compound	case	method	remark	result
an adlayer of CO on Al/Cu-terminated θ-CuAl2(101)	1.41 nm² cell	RPBE//rev-vdW-DF2	not checked against measurements	coverage-averaged adsorption energy at 0.7/nm², per adsorbate, negative when stable -0.06 eV; coverage-averaged adsorption energy at 4.3/nm², per adsorbate, negative when stable -0.29 eV
CH3 adlayer/Al-terminated D0₂₃-ZrAl3(110)	in-plane cell area 1.47 nm²	rev-vdW-DF2	not checked against measurements	coverage-averaged adsorption energy at 0.7/nm², per adsorbate, negative when stable -2.19 eV; coverage-averaged adsorption energy at 2.7/nm², per adsorbate, negative when stable -2.17 eV; coverage-averaged adsorption energy at 4.1/nm², per adsorbate, negative when stable -2.12 eV; coverage-averaged adsorption energy at 8.2/nm², per adsorbate, negative when stable -1.98 eV; coverage-averaged adsorption energy at 9.5/nm², per adsorbate, negative when stable -1.90 eV